DFT results

Task: estimate the r²SCAN result for the (001) surface of Ce5Nb2O12 (space group C2/m).
Answer: surface energy 1.13 J/m²